When C5H9LuN2O8 (space group C222_1, orthorhombic) is calculated with r2SCAN+rVV10, the conduction-band effective mass along c is 2.7 m_e, the me*[100] is 8.1 m_e and the electron m* (∥ b) is 28 m_e.

When C9H10NO9Sm (space group P-1) is calculated with r2SCAN+rVV10, the electron effective mass at 9° from [101] is 11 m_e and the electron effective mass m* along a direction tilted 5° from the reciprocal axis b* is 23 m_e.